Calculated properties

cubic ordered KBr0.75Cl0.25 (Pm-3m) by GGA-PBEsol -> polycrystalline P-wave velocity 3.239 km/s, transverse acoustic velocity v_T in polycrystalline form 1.806 km/s, θ_D from elastic constants 184.5 K
half-Heusler TiPtGe (F-43m), at 6 GPa by PET-OMAD-S (machine-learned potential) -> polycrystalline P-wave velocity 5.119 km/s, transverse acoustic velocity v_T in polycrystalline form 2.449 km/s, θ_D from elastic constants 321.0 K
cubic PtAuCu6 (Fm-3m) by GGA-PBE -> polycrystalline P-wave velocity 4.375 km/s, transverse acoustic velocity v_T in polycrystalline form 2.188 km/s, θ_D from elastic constants 308.2 K
B2 IrAl (Pm-3m) by GGA-PBEsol -> polycrystalline P-wave velocity 5.278 km/s, transverse acoustic velocity v_T in polycrystalline form 2.692 km/s, θ_D from elastic constants 378.5 K
cubic ordered In0.25Ga0.75Sb (P-43m) by LDA -> polycrystalline P-wave velocity 3.990 km/s, transverse acoustic velocity v_T in polycrystalline form 2.231 km/s, θ_D from elastic constants 240.8 K
Hf2CN (P4/mmm) by GGA-PBEsol -> polycrystalline P-wave velocity 6.393 km/s, transverse acoustic velocity v_T in polycrystalline form 3.926 km/s, θ_D from elastic constants 566.6 K
cubic CuNiAl2 (Fm-3m) by PET-OMAD-S (machine-learned potential) -> polycrystalline P-wave velocity 5.813 km/s, transverse acoustic velocity v_T in polycrystalline form 2.783 km/s, θ_D from elastic constants 404.4 K
cubic ordered Cd0.25Zn0.75O (P-43m) by SevenNet-l3i5 (machine-learned potential) -> polycrystalline P-wave velocity 5.315 km/s, transverse acoustic velocity v_T in polycrystalline form 2.304 km/s, θ_D from elastic constants 325.8 K
rhombohedral ordered Ga0.75Al0.25As (R3m) by GGA-PBEsol -> polycrystalline P-wave velocity 5.086 km/s, transverse acoustic velocity v_T in polycrystalline form 2.936 km/s, θ_D from elastic constants 342.5 K
GaB2N2P (I-4m2), +2.4% biaxial strain in the (001) plane by GGA-PBEsol -> polycrystalline P-wave velocity 9.618 km/s, transverse acoustic velocity v_T in polycrystalline form 5.989 km/s, θ_D from elastic constants 916.6 K
cubic Rb2NaInF6 (Fm-3m), on the lattice of Cs2NaInF6 by PET-OMAD-S (machine-learned potential) -> polycrystalline P-wave velocity 3.537 km/s, transverse acoustic velocity v_T in polycrystalline form 2.076 km/s, θ_D from elastic constants 263.9 K
cubic Ag3Sn (Pm-3m) by PET-OMAD-S (machine-learned potential) -> polycrystalline P-wave velocity 3.720 km/s, transverse acoustic velocity v_T in polycrystalline form 1.508 km/s, θ_D from elastic constants 193.4 K
rock-salt CaO (Fm-3m) by GGA-PBEsol -> polycrystalline P-wave velocity 8.069 km/s, transverse acoustic velocity v_T in polycrystalline form 4.841 km/s, θ_D from elastic constants 667.6 K; vs experimental value: longitudinal speed of sound 7.945 km/s (lime, polycrystal, 298 K, 98% dense, ultrasonic interferometry), transverse speed of sound 4.928 km/s (rock salt, single crystal, 298 K, Hill average from single-crystal constants, ultrasonic pulse), Debye temperature 654 K (lime, polycrystal, 298 K, from elastic constants, 98% dense)
Na4H3Cl (Pm-3m) by GGA-PBEsol -> polycrystalline P-wave velocity 5.491 km/s, transverse acoustic velocity v_T in polycrystalline form 3.328 km/s, θ_D from elastic constants 424.3 K
bcc Mo, at 2.5 GPa by PET-OMAD-S (machine-learned potential) -> polycrystalline P-wave velocity 6.136 km/s, transverse acoustic velocity v_T in polycrystalline form 3.008 km/s, θ_D from elastic constants 406.1 K; vs experimental value: Mo (Im-3m) at ambient pressure: longitudinal speed of sound 6.29 km/s (293 K), transverse speed of sound 3350 m/s, or 3.35 km/s (298 K), Debye temperature 375 K (calorimetric, heat capacity fit)
cubic BP, at 20 GPa by PET-OMAD-S (machine-learned potential) -> polycrystalline P-wave velocity 11.44 km/s, transverse acoustic velocity v_T in polycrystalline form 6.676 km/s, θ_D from elastic constants 1009 K; vs experimental value: BP (F-43m) at ambient pressure: Debye temperature 985 K